Simulation summary

The reaction O-H* + InCp → O-In* + CpH (InCp = (cyclopentadienyl)indium) at a full inhibitor layer of aniline (bound by aniline + OH* → C6H6N* + H2O; 4.5 per nm²), less one molecule per cell, on amorphous Al2O3 with 7.2 OH per nm² (1.11 nm² cell, gas at 10 Pa) was studied in transition-state theory on ωB97M-V//r2SCAN+rVV10 (remark: not checked against measurements; one patch of a glass that a learned potential made; the slab has a lower form; with estimated vibrations), where its Arrhenius activation energy of the surface reaction starting from the adsorbed state at 250 °C equals 0.86 eV, its log k (base 10, k in s⁻¹) for the surface reaction from the adsorbed state at 250 °C equals 4.1, its log10 of the backward rate constant (s⁻¹) at 250 °C equals 0.0 and its log10 of the reaction probability per surface collision at 250 °C equals -8.4. The reaction [C6H6N]* + HfCl4 → Cl* + [C6H6N]HfCl3 at a full inhibitor layer of aniline (bound by aniline → C6H6N* + ½ H2; 4.3 per nm²), less one molecule per cell, on NiAl(110) (clean surface) (supercell area 0.92 nm², p_gas = 10 Pa) was studied in transition-state theory on r2SCAN+rVV10 (remark: not checked against measurements; with estimated vibrations), where its log10 of the frequency factor for desorption of the gaseous product in s⁻¹ at 250 °C equals 18.6. HfCl4 adsorbed on a full inhibitor layer of 3-hexyne (bound by hexyne + H* → C6H11*; 2.7 per nm²) on amorphous WO3 with 4.1 OH per nm² (a model of tungsten's native oxide) (1.46 nm² cell) was studied in optB88-vdW//r2SCAN+rVV10 (remark: not checked against measurements; one patch of a glass that a learned potential made), where its energy of molecular adsorption, with negative values meaning bound equals -0.63 eV. Within transition-state theory on optB88-vdW//r2SCAN+rVV10, the reaction WOCl4 → WOCl3* + Cl* at a full inhibitor layer of (dimethylamino)trimethylsilane (bound by SiMe3(NMe2) → SiC5H14N* + ½ H2; 2.0 per nm²), less one molecule per cell, on bare W(110) (1.48 nm² cell, gas at 10 Pa) (remark: not checked against measurements; an upper limit; with estimated vibrations) is found to have a log10 of the net turnover frequency in s⁻¹ at 250 °C, neglecting competing reactions of 4.1, a log10 of the net turnover frequency in s⁻¹ at 400 °C, neglecting competing reactions of 4.0 and a log10 of the net turnover frequency in s⁻¹ at 550 °C, neglecting competing reactions of 4.0. The reaction N-H* + Hf(NMe2)4 → N-Hf(NMe2)3* + HNMe2 (Hf(NMe2)4 = tetrakis(dimethylamido)hafnium) at a full inhibitor layer of pinacolborane (bound by HBpin + H* → BC6H12O2* + H2; 1.7 per nm²), less one molecule per cell, on a-Si3N4 slab terminated by NH2 (4.3 nm⁻²) and NH (4.3 nm⁻²) (supercell area 1.16 nm², p_gas = 10 Pa) was studied in transition-state theory on r2SCAN+rVV10 (remark: not checked against measurements; its edge-sharing tetrahedra may be unusually reactive; one patch of a glass that a learned potential made; the slab has a lower form; with estimated vibrations), where its log10 of the backward rate constant (s⁻¹) at 250 °C equals 11.3 and its log10 of the reaction probability per surface collision at 250 °C equals -1.8. Within transition-state theory on r2SCAN+rVV10, the reaction MoCl5 → MoCl4* + Cl* at a full inhibitor layer of hexanethiol (bound by HexSH → C6H13S* + ½ H2; 5.9 per nm²) on bare Mo(110) (1.54 nm² cell, gas at 10 Pa) (remark: not checked against measurements; each molecule is taken to wait as the bound ion; from a constrained structure, not a true saddle; the adsorbed precursor is ionized, so this holds only at about one per cell; the inhibitors move aside, over an unknown barrier; the top may be a constrained point on the way into the layer; with estimated vibrations) is found to have a log10 of the prefactor of the reaction from the adsorbed state in s⁻¹ at 400 °C of 12.2 and a log k (base 10, k in s⁻¹) for the surface reaction from the adsorbed state at 400 °C of -4.4. Within optB88-vdW//r2SCAN+rVV10, the reaction O-H* + HfCp(NMe2)3 → O-Hf(NMe2)3* + CpH (HfCp(NMe2)3 = (cyclopentadienyl)tris(dimethylamido)hafnium) on hydroxylated monoclinic HfO2(-111), with 2.3 terminal OH and 2.3 bridging OH per nm² (1.31 nm² cell) (remark: r2SCAN+rVV10 missed its lab check on barriers; a lower path may exist) is found to have an activation barrier from the adsorbed state of 0.97 eV and an apparent activation energy relative to the separated reactants of -0.43 eV. Within transition-state theory on HSE06-D3(BJ)//r2SCAN+rVV10, the reaction [C2H3O2]* + Ru(C6H6)(chd) → [C2H3O2]Ru(C6H6)* + chd (Ru(C6H6)(chd) = (benzene)(1,3-cyclohexadiene)ruthenium) at a full inhibitor layer of acetic acid (bound by AcOH + OH* → C2H3O2* + H2O; 0.7 per nm²) on SiOCH, modeled as methylated amorphous SiO2 with 2.8 Si-CH3 and 1.4 OH per nm² (supercell area 1.45 nm², p_gas = 10 Pa) (remark: not checked against measurements; from a constrained structure, not a true saddle; one patch of a glass that a learned potential made; the products lie above the transition state; the separated products may be too high; the slab may have a lower form; with estimated vibrations) is found to have a log10 of the net turnover frequency in s⁻¹ at 150 °C, neglecting competing reactions of -34.3. The reaction Ru(chd)(CO)2* + H2 → Ru(chd)(CO)2(H2) (which leaves the surface) on TiN(111), with a full layer of O in the places of the next N, and H on one O in three, carrying the product of Ru(chd)(CO)3 → Ru(chd)(CO)2* + CO (0.93 nm² cell, gas at 10 Pa) was studied in transition-state theory on rev-vdW-DF2//r2SCAN+rVV10 (remark: not checked against measurements), where its log10 of the net turnover frequency in s⁻¹ at 150 °C, neglecting competing reactions equals -1.7, its log10 of the net turnover frequency in s⁻¹ at 250 °C, neglecting competing reactions equals -0.6, its log10 of the net turnover frequency in s⁻¹ at 350 °C, neglecting competing reactions equals 0.1 and its log10 of the net turnover frequency in s⁻¹ at 450 °C, neglecting competing reactions equals 0.6. The reaction [C2H4S2]H* + Ru(EtCp)2 → [C2H4S2]Ru(EtCp)* + EtCpH (Ru(EtCp)2 = bis(ethylcyclopentadienyl)ruthenium) at a full inhibitor layer of 1,2-ethanedithiol (bound by ethanedithiol → C2H5S2* + ½ H2; 6.1 per nm²), less one molecule per cell, on clean copper (111) surface (supercell area 1.48 nm², p_gas = 10 Pa) was studied in transition-state theory on rev-vdW-DF2//r2SCAN+rVV10 (remark: not checked against measurements; a higher saddle may lie on the way; an unconfirmed saddle; the reference layer relaxed to a lower form; with estimated vibrations), where its Arrhenius activation energy of the surface reaction starting from the adsorbed state at 250 °C equals 1.19 eV, its log k (base 10, k in s⁻¹) for the surface reaction from the adsorbed state at 250 °C equals 2.4, its log10 of the backward rate constant (s⁻¹) at 250 °C equals 2.6 and its base-10 logarithm of the per-site forward rate in s⁻¹ at 250 °C, assuming no reverse reaction equals -5.6. Within ωB97M-V//r2SCAN+rVV10, the reaction Ge2H6 → GeH2(GeH3)* + H* (opening one of the surface's Si-Si bonds) on Si(110) slab with one H adsorbed on each Si atom of the top layer (1.25 nm² periodic slab model) (remark: r2SCAN+rVV10 missed its lab check on barriers; a higher saddle may lie on the way; other bonds change too) is found to have an activation barrier from the adsorbed state of 2.70 eV and an apparent activation energy relative to the separated reactants of 2.38 eV. The reaction C3H7O* + H2O → iPrOH + OH* at a full inhibitor layer of isopropanol (bound by iPrOH → C3H7O* + ½ H2; 3.8 per nm²) on clean ruthenium (0001) surface (1.57 nm² periodic slab model) was studied in RPBE//r2SCAN+rVV10 (remark: r2SCAN+rVV10 missed its lab check on layers' densities and losses; a lower path may exist; a structure isn't fully relaxed), where its apparent activation energy relative to the separated reactants equals 0.68 eV. Within rev-vdW-DF2//r2SCAN+rVV10, the reaction Si-H* + MoOCl4 → Si-(MoOCl4·H)* on Si0.5Ge0.5(100)-2×1 surface with one hydrogen atom bonded to each end of every dimer (1.22 nm² periodic slab model) (remark: not checked against measurements; one random arrangement of the alloy) is found to have a reaction energy before product desorption, relative to the separated reactants of -0.47 eV. The initial uptake of dichlorobis(cyclopentadienyl)hafnium with no inhibitor on bare Cu(111) versus hydroxylated monoclinic ZrO2(-111), with 4.5 bridging OH per nm² (precursor at 10 Pa) was studied in transition-state theory on r2SCAN+rVV10 (no better than guessing on published processes) (remark: this method missed its lab check on sticking probabilities; first steps on ideal surfaces, not a film's selectivity; the limits are for a further step that takes 1 s or no time; this approach missed its lab check on selectivity; uptake on Cu(111) may be too high; uptake on ZrO2 may be too high), where its lower bound on the uptake rate on Cu(111) relative to that on ZrO2 at 250 °C, as log10 equals -5.3, its lower bound on the uptake rate on Cu(111) relative to that on ZrO2 at 350 °C, as log10 equals -4.9, its upper bound on log10 of the uptake-rate ratio, Cu(111) to ZrO2, at 250 °C equals 0.0 and its upper bound on log10 of the uptake-rate ratio, Cu(111) to ZrO2, at 350 °C equals 0.1. Within ωB97M-V//r2SCAN+rVV10, the reaction [C2H5O]* + Ru(tmm)(CO)3 → [C2H5O]Ru(tmm)(CO)2* + CO (Ru(tmm)(CO)3 = tricarbonyl(trimethylenemethane)ruthenium) at a full inhibitor layer of ethanol (bound by EtOH + OH* → C2H5O* + H2O; 4.5 per nm²) on monoclinic ZrO2(-111), hydroxylated (4.5 bridging OH per nm²) (1.33 nm² periodic slab model) (remark: not checked against measurements; an unconfirmed saddle) is found to have an apparent activation energy relative to the separated reactants of 1.57 eV and an activation barrier from the adsorbed state of 2.19 eV.